First-principles data

According to ωB97M-V/SMD//B3LYP-D4 with no outer waters, the aqueous species MoO2(C4H4O6)(OH)(H2O)⁻ (distorted octahedral, singlet, ligand bound by 1 alcohol O and 1 carboxyl O, protonated at alcohol O and carboxyl O; ligand, in any protonation state: L-tartrate) has a Mo partial atomic charge (IAO) of 1.86 e, an intrinsic atomic orbital charge on the L-tartrate ligand of -1.18 e, a hydroxo ligand charge q(OH) from IAO population analysis of -0.43 e, an OH2 ligand group charge from intrinsic atomic orbital analysis of 0.05 e, a mean q_IAO per oxo ligand of -0.65 e and an intrinsic atomic orbital (IAO) charge of the most positive hydrogen of 0.427 e.

At the ωB97M-V/SMD//B3LYP-D4 with no outer waters level, aqueous [MoO3(C3H2O4)(H2O)]²⁻ (distorted octahedral, singlet, ligand bound by 2 carboxyl O; ligand, in any protonation state: malonate) shows a Mo partial atomic charge (IAO) of 1.79 e, an intrinsic atomic orbital charge on the malonate ligand of -1.54 e, a mean q_IAO per oxo ligand of -0.78 e, an OH2 ligand group charge from intrinsic atomic orbital analysis of 0.10 e and an intrinsic atomic orbital (IAO) charge of the most positive hydrogen of 0.423 e.

According to ωB97M-V/SMD//B3LYP-D4 with no outer waters, the aqueous species MoO2Cl2(OH)(H2O)⁻ (S = 0 state in a distorted octahedral environment) has a Mo partial atomic charge (IAO) of 1.72 e, a mean IAO ligand charge ⟨q(Cl)⟩ of -0.61 e, a hydroxo ligand charge q(OH) from IAO population analysis of -0.42 e, a mean q_IAO per oxo ligand of -0.58 e, an OH2 ligand group charge from intrinsic atomic orbital analysis of 0.09 e and an intrinsic atomic orbital (IAO) charge of the most positive hydrogen of 0.426 e.

According to ωB97M-V/SMD//B3LYP-D4 with no outer waters, the aqueous species MoF2(OH)3(H2O)⁻ (distorted octahedral, triplet) has a Mo partial atomic charge (IAO) of 1.74 e, a mean IAO ligand charge ⟨q(F)⟩ of -0.70 e, an OH2 ligand group charge from intrinsic atomic orbital analysis of 0.12 e, an IAO group charge averaged over the hydroxide ligands of -0.49 e, an intrinsic atomic orbital (IAO) charge of the most positive hydrogen of 0.428 e and a Mo spin population of 1.85.